[ωB97M-V/SMD//B3LYP-D4] breaking of the Si-C bond by H2O attack on Si(OH)3-CH3 (a molecular model of low-k organosilicate) in aqueous media, 3 further explicit waters, in pure water, associative path (remark: this method missed its lab check): Gibbs energy of the reactant complex relative to the separated reactants (25 °C) = 12.2 kJ/mol, Gibbs energy of the intermediate relative to the separated reactants (adduct, 25 °C) = 114.9 kJ/mol, Gibbs energy of the second transition state relative to the separated reactants (Si-C breaks and H transfer, 25 °C) = 207.9 kJ/mol, Gibbs energy of the product complex relative to the separated reactants (25 °C) = -75.2 kJ/mol
[ωB97M-V/SMD//B3LYP-D4] aqueous cleavage of the Ti-N bond of Ti(OH)3-NHTi(OH)3 (a cluster model of the oxidised surface of a nitride of Ti) by water (helped by NH3), 3 further explicit waters, etchant at 1 mol/L, hydrolysis (remark: this method missed its lab check; includes the metal's uptake of water; the metal may hold too few waters; forms with a further bridge, which can be much lower, were left out): Gibbs energy of the reactant complex relative to the separated reactants (25 °C) = -36.6 kJ/mol, Gibbs energy of the transition state relative to the separated reactants (Ti-N breaks, 25 °C) = -8.4 kJ/mol, Gibbs energy of the product complex relative to the separated reactants (25 °C) = -93.1 kJ/mol
[r2SCAN-D4/SMD//B3LYP-D4] the aqueous cleavage of the Si-N bond of Si(NH2)3-NHSiF3 (a cluster model of silicon nitride) by acid hydrolysis with H3O⁺, 3 further explicit waters, etchant at 1 mol/L, associative path (remark: this method missed its lab check): Gibbs energy of the reactant complex relative to the separated reactants (25 °C) = -18.2 kJ/mol, Gibbs energy of the first intermediate relative to the separated reactants (adduct, 25 °C) = -27.6 kJ/mol, Gibbs energy of the second transition state relative to the separated reactants (3 H transfers, 25 °C) = -21.3 kJ/mol, Gibbs energy of the second intermediate relative to the separated reactants (adduct, 25 °C) = -73.3 kJ/mol, Gibbs energy of the third transition state relative to the separated reactants (Si-O forms, 25 °C) = -23.3 kJ/mol, Gibbs energy of the third intermediate relative to the separated reactants (adduct, 25 °C) = -39.3 kJ/mol
[ωB97M-V/C-PCM//B3LYP-D4] silicon nitride wet-etch step in which water, aided by HF, cleaves the Si-N bond of the model cluster Si(OH)3-NH2 in aqueous solution, 3 further explicit waters, etchant at 1 mol/L, associative path (remark: this method missed its lab check): Gibbs energy of the reactant complex relative to the separated reactants (25 °C) = 4.3 kJ/mol, Gibbs energy of the first transition state relative to the separated reactants (Si-O forms, 25 °C) = 13.6 kJ/mol, Gibbs energy of the intermediate relative to the separated reactants (adduct, 25 °C) = -1.8 kJ/mol, Gibbs energy of the second transition state relative to the separated reactants (Si-N breaks and H transfer, 25 °C) = 5.6 kJ/mol, Gibbs energy of the product complex relative to the separated reactants (25 °C) = -59.7 kJ/mol
[PBE0-D3(BJ)/SMD//B3LYP-D4] the aqueous cleavage of the Si-O bond of Si(OH)2F-OSiH3 (a cluster model of SiO2) by acid hydrolysis with H3O⁺, 1 further explicit water, etchant at 1 mol/L, associative path (remark: this method missed its lab check; with so few waters the separated reactants lie too high, so the etchant seems too reactive): Gibbs energy of the reactant complex relative to the separated reactants (25 °C) = 22.2 kJ/mol, Gibbs energy of the intermediate relative to the separated reactants (adduct, 25 °C) = 80.2 kJ/mol, Gibbs energy of the product complex relative to the separated reactants (25 °C) = 47.4 kJ/mol
[PBE0-D3(BJ)/SMD//B3LYP-D4] Ge-Si bond breaking by acid hydrolysis (H3O⁺, aqueous) in the Ge(SiH3)(OH)2-SiH3 cluster model of SiGe, 3 further explicit waters, etchant at 1 mol/L, direct path with no adduct (remark: this method missed its lab check; probably too high, as the hydronium must stay beside the bond): Gibbs energy of the reactant complex relative to the separated reactants (25 °C) = 15.7 kJ/mol, Gibbs energy of the transition state relative to the separated reactants (Ge-O forms, Ge-Si breaks and 3 H transfers, 25 °C) = 185.3 kJ/mol, Gibbs energy of the product complex relative to the separated reactants (25 °C) = 9.4 kJ/mol
[ωB97M-V/C-PCM//B3LYP-D4] the aqueous cleavage of the Si-Cl bond of Si(SiH3)3-Cl (a cluster model of silicon after a halogen's etch) by water (helped by NH4⁺), 3 further explicit waters, etchant at 1 mol/L, direct path with no adduct (remark: this method missed its lab check): Gibbs energy of the reactant complex relative to the separated reactants (25 °C) = 34.5 kJ/mol, Gibbs energy of the transition state relative to the separated reactants (Si-O forms, Si-Cl breaks and H transfer, 25 °C) = 53.1 kJ/mol, Gibbs energy of the product complex relative to the separated reactants (25 °C) = 28.8 kJ/mol
[r2SCAN-D4/SMD//B3LYP-D4] reaction of NH3(aq) with the low-k SiOCH model cluster Si(CH3)3-OSiH3 that cleaves the Si–O bond, 3 further explicit waters, etchant at 1 mol/L, associative path (remark: this method missed its lab check): Gibbs energy of the reactant complex relative to the separated reactants (25 °C) = 31.6 kJ/mol, Gibbs energy of the intermediate relative to the separated reactants (adduct, 25 °C) = 76.8 kJ/mol, Gibbs energy of the second transition state relative to the separated reactants (Si-O breaks, 25 °C) = 106.3 kJ/mol, Gibbs energy of the product complex relative to the separated reactants (25 °C) = 74.9 kJ/mol
[PBE0-D3(BJ)/SMD//B3LYP-D4] breaking of the Hf-O bond in a cluster model of HfO2, Hf(OH)3-OHf(OH)3, on reaction with HF2⁻ in the aqueous phase, no further explicit waters, etchant at 1 mol/L, a path on which the metal first binds the new group (remark: this method missed its lab check; includes the metal's uptake of water; the metal may hold too few waters; with so few waters the separated reactants lie too high, so the etchant seems too reactive; forms with a further bridge, which can be much lower, were left out): Gibbs energy of the reactant complex relative to the separated reactants (25 °C) = 2.5 kJ/mol, Gibbs energy of the first intermediate relative to the separated reactants (with the bond whole and a new group other than water on the metal, 25 °C) = -47.9 kJ/mol, Gibbs energy of the second transition state relative to the separated reactants (Hf-F forms, 25 °C) = -22.0 kJ/mol, Gibbs energy of the second intermediate relative to the separated reactants (with the bond whole and a new group other than water on the metal, 25 °C) = -90.2 kJ/mol, Gibbs energy of the third transition state relative to the separated reactants (H transfer, 25 °C) = -31.2 kJ/mol, Gibbs energy of the fourth transition state relative to the separated reactants (Hf-O breaks, 25 °C) = -46.8 kJ/mol
[ωB97M-V/C-PCM//B3LYP-D4] Si-Si cleavage by HF2⁻(aq) in SiGe modeled as the SiH(GeH3)2-SiH3 cluster, 3 further explicit waters, etchant at 1 mol/L, associative path (remark: this method missed its lab check): Gibbs energy of the reactant complex relative to the separated reactants (25 °C) = 39.3 kJ/mol, Gibbs energy of the first transition state relative to the separated reactants (Si-F forms and 2 H transfers, 25 °C) = 72.4 kJ/mol, Gibbs energy of the first intermediate relative to the separated reactants (adduct, 25 °C) = 62.9 kJ/mol, Gibbs energy of the second intermediate relative to the separated reactants (with the bond broken and a new group on the center, 25 °C) = 112.0 kJ/mol, Gibbs energy of the third transition state relative to the separated reactants (2 H transfers, 25 °C) = 111.8 kJ/mol, Gibbs energy of the product complex relative to the separated reactants (25 °C) = -48.8 kJ/mol
[PBE0-D3(BJ)/SMD//B3LYP-D4] hydrolytic cleavage of Si–H by liquid water in the Si(SiH3)(SnH3)(OH)–H cluster representing SiGeSn, 3 further explicit waters, in pure water, direct path with no adduct (remark: this method missed its lab check): Gibbs energy of the reactant complex relative to the separated reactants (25 °C) = 8.3 kJ/mol, Gibbs energy of the transition state relative to the separated reactants (Si-O forms, Si-H breaks and 3 H transfers, 25 °C) = 101.3 kJ/mol, Gibbs energy of the product complex relative to the separated reactants (25 °C) = -57.0 kJ/mol
[ωB97M-V/C-PCM//B3LYP-D4] aqueous cleavage of the Si-F bond of Si(SiH3)3-F (a cluster model of silicon after a halogen's etch) by water (helped by NH4⁺), 3 further explicit waters, etchant at 1 mol/L, direct path with no adduct (remark: this method missed its lab check): Gibbs energy of the reactant complex relative to the separated reactants (25 °C) = 33.1 kJ/mol, Gibbs energy of the transition state relative to the separated reactants (Si-O forms, Si-F breaks and 4 H transfers, 25 °C) = 96.4 kJ/mol, Gibbs energy of the product complex relative to the separated reactants (25 °C) = 45.4 kJ/mol